DFT results

At the PBEsol+DMFT level, the (001) Ni5Co surface (P2/m) (18.0-Å-thick slab) shows a theoretical energy band gap of 0.0 eV.
At the DFT (LDA) level, the (100) SnCuPd4 surface (C2/m) (9.0-Å-thick slab) (remark: doubtful) shows a density of electronic states g(E) within roughly 0.2 eV on either side of the Fermi level of 0.391 states/eV per atom.
According to HSEsol, the (100) Ta2Zr3C5 surface (C2/m) (4.7-Å-thick slab) (remark: doubtful: it includes the strain energy of another functional's geometry) has a surface energy per unit area of 4.8 J/m2.
At the PET-OMat-S (machine-learned potential) level, Ni5Pd2Co (Immm) shows a lowest ω_opt(Γ) (< 0 if imaginary) of 81.07 cm^-1.
At the DFT (r2SCAN) level, Sc3IrO (R-3c) shows a density of electronic states g(E) within roughly 0.2 eV on either side of the Fermi level of 0.948 states/eV per atom.
According to DFT (r2SCAN), Sc6As5Se (C2/m) has a compression modulus of 91 GPa.
At the r2SCAN+D3(BJ)-ATM level, V substituting for Ta (13-fold site) in a sheet of Ta2S (25% V) (remark: doubtful) shows a vacuum work function of 4.5 eV.
At the MACE-MPA-0 (machine-learned potential) level, Cs2N3Br (P4/mbm) shows a compression modulus of 13 GPa.
According to PET-MAD-S 1.6 (machine-learned potential), RuWGe2 (Fm-3m) has a formation energy per atom of 0.2 eV per atom.
According to SCAN+rVV10, Se-site Te (site 3 of 5) in Hg2Cd3Se5 (Cm) (substituted fraction x = 1/15) (remark: doubtful: it includes the strain energy of another functional's geometry) has a substitutional energy of 0.4 eV.
According to DFT (PBEsol), Al4NPAs2 (Pmm2) has a theoretical energy band gap of 0.0 eV.
According to HISS, RhMo2Nb (Ama2) has a density of electronic states g(E) within roughly 0.4 eV on either side of the Fermi level of 0.763 states/eV per atom.